Simulation summary

With a symmetry test for piezoelectricity, we obtain for INa₂O₆Sc in R3̄ a highest thin-film figure of merit for energy harvesting (e31,f²/ε) of 0.0 GPa, a hydrostatic charge constant (dh) of 0.0 pC/N, a maximum shear piezoelectric coefficient of 0.0 pC/N and a maximum thickness-shear electromechanical coupling coefficient k² of 0.0 %.

With a symmetry test for piezoelectricity, we obtain for Ba₂GeO₁₂Sr₂Ti₃ in R3̄m a highest thin-film figure of merit for energy harvesting (e31,f²/ε) of 0.0 GPa, a hydrostatic charge constant (dh) of 0.0 pC/N, a maximum shear piezoelectric coefficient of 0.0 pC/N and a maximum thickness-shear electromechanical coupling coefficient k² of 0.0 %.

Calculations on B₂CsO₆Ta in R3̄m with a symmetry test for piezoelectricity yield a highest thin-film figure of merit for energy harvesting (e31,f²/ε) of 0.0 GPa, a hydrostatic charge constant (dh) of 0.0 pC/N, a maximum shear piezoelectric coefficient of 0.0 pC/N and a maximum thickness-shear electromechanical coupling coefficient k² of 0.0 %.

With DFT (PBEsol), we obtain for strontium magnesium fluoride in Cmc2₁ a highest thin-film figure of merit for energy harvesting (e31,f²/ε) of 23.2 GPa.

Calculations on Li₄Na₅S₁₂Ta₃ in P2/c with a symmetry test for piezoelectricity yield a highest thin-film figure of merit for energy harvesting (e31,f²/ε) of 0.0 GPa, a hydrostatic charge constant (dh) of 0.0 pC/N, a maximum shear piezoelectric coefficient of 0.0 pC/N and a maximum thickness-shear electromechanical coupling coefficient k² of 0.0 %.

Calculations on Br₃NaSr in P6₃mc with DFT (PBEsol) yield a highest thin-film figure of merit for energy harvesting (e31,f²/ε) of 0.3 GPa.